crystal; space group; theory; real part of the dielectric function at 633 nm; dielectric loss factor ε″ at 633 nm wavelength
CaLa2Rh2; No. 127; r2SCAN; -0.41; 20